{"compound": "SnTi3Sc2Na2O12", "space_group": "R3, rhombohedral", "method": "r2SCAN meta-GGA", "mass per unit volume [g/cm³]": 4.378, "mean nearest-neighbour distance [angstrom]": 1.975, "a-axis length [angstrom]": 5.314, "c-axis lattice parameter [angstrom]": 27.46, "average distance d_avg from Ti to the 3 nearest atoms [angstrom]": 1.896, "average distance d_avg from Sn to the 3 nearest atoms [angstrom]": 2.002}
{"compound": "BaBiAgSSe2", "space_group": "Cmcm", "method": "r2SCAN meta-GGA", "mass per unit volume [g/cm³]": 6.617, "mean nearest-neighbour distance [angstrom]": 2.766, "a-axis length [angstrom]": 4.318, "lattice parameter b [angstrom]": 13.99, "c-axis lattice parameter [angstrom]": 10.71, "average distance d_avg from Ag to the 4 nearest atoms [angstrom]": 2.635}
{"compound": "Al2Ga2ZnMgO8", "space_group": "Imm2, orthorhombic", "method": "GGA-PBEsol", "mass per unit volume [g/cm³]": 4.894, "mean nearest-neighbour distance [angstrom]": 1.938, "a-axis length [angstrom]": 5.777, "lattice parameter b [angstrom]": 5.854, "c-axis lattice parameter [angstrom]": 8.249, "average distance d_avg from Mg to the 4 nearest atoms [angstrom]": 1.960}
{"compound": "SnHfZn2O6", "space_group": "P21/c, monoclinic", "method": "r2SCAN meta-GGA", "mass per unit volume [g/cm³]": 7.816, "mean nearest-neighbour distance [angstrom]": 2.021, "a-axis length [angstrom]": 5.305, "lattice parameter b [angstrom]": 5.365, "c-axis lattice parameter [angstrom]": 9.440, "lattice parameter β (conventional cell) [°]": 124.0}
{"compound": "NbTa3Se8", "space_group": "P-3m1, trigonal", "method": "r²SCAN+D3(BJ)", "mass per unit volume [g/cm³]": 7.958, "mean nearest-neighbour distance [angstrom]": 2.590, "a-axis length [angstrom]": 6.970, "c-axis lattice parameter [angstrom]": 6.287, "average distance d_avg from Ta to the 6 nearest atoms [angstrom]": 2.589, "average distance d_avg from Nb to the 6 nearest atoms [angstrom]": 2.602}
{"compound": "BiSbGa2O6", "space_group": "Cm, monoclinic", "method": "HSE06 hybrid DFT", "mass per unit volume [g/cm³]": 7.113, "mean nearest-neighbour distance [angstrom]": 1.929, "a-axis length [angstrom]": 10.53, "lattice parameter b [angstrom]": 5.261, "c-axis lattice parameter [angstrom]": 5.310, "lattice parameter β (conventional cell) [°]": 116.0}
{"compound": "InAu4Sb3O8", "space_group": "R-3m, rhombohedral", "method": "r2SCAN meta-GGA", "mass per unit volume [g/cm³]": 8.754, "mean nearest-neighbour distance [angstrom]": 2.091, "a-axis length [angstrom]": 7.061, "c-axis lattice parameter [angstrom]": 18.40, "average distance d_avg from In to the 6 nearest atoms [angstrom]": 2.198, "average distance d_avg from Sb to the 6 nearest atoms [angstrom]": 2.317}
{"compound": "Al4Si4TeSe3", "space_group": "Pm", "method": "r²SCAN+rVV10", "mass per unit volume [g/cm³]": 3.313, "mean nearest-neighbour distance [angstrom]": 2.427, "a-axis length [angstrom]": 6.659, "lattice parameter b [angstrom]": 3.852, "c-axis lattice parameter [angstrom]": 11.64, "lattice parameter β (conventional cell) [°]": 101.0}
{"compound": "AuAgYMg", "space_group": "I4/mmm, tetragonal", "method": "r2SCAN meta-GGA", "mass per unit volume [g/cm³]": 8.406, "mean nearest-neighbour distance [angstrom]": 2.939, "a-axis length [angstrom]": 4.875, "c-axis lattice parameter [angstrom]": 13.90, "average distance d_avg from Au to the 14 nearest atoms [angstrom]": 3.187, "average distance d_avg from Ag to the 14 nearest atoms [angstrom]": 3.200}
{"compound": "Ir2SrBa", "space_group": "Pmc21, orthorhombic", "method": "r2SCAN meta-GGA", "mass per unit volume [g/cm³]": 8.620, "mean nearest-neighbour distance [angstrom]": 2.766, "a-axis length [angstrom]": 4.576, "lattice parameter b [angstrom]": 5.795, "c-axis lattice parameter [angstrom]": 8.854, "average distance d_avg from Ba to the 13 nearest atoms [angstrom]": 3.653}
{"compound": "MgHg3O2S2", "space_group": "C2", "method": "r2SCAN meta-GGA", "mass per unit volume [g/cm³]": 7.452, "mean nearest-neighbour distance [angstrom]": 2.210, "a-axis length [angstrom]": 11.94, "lattice parameter b [angstrom]": 5.507, "c-axis lattice parameter [angstrom]": 5.399, "lattice parameter β (conventional cell) [°]": 114.9}
{"compound": "CdRbSbBr3Cl3", "space_group": "P1, triclinic", "method": "r2SCAN meta-GGA", "mass per unit volume [g/cm³]": 3.499, "mean nearest-neighbour distance [angstrom]": 2.759, "a-axis length [angstrom]": 7.023, "lattice parameter b [angstrom]": 7.063, "c-axis lattice parameter [angstrom]": 7.320, "average distance d_avg from Cl to the 2 nearest atoms [angstrom]": 2.662}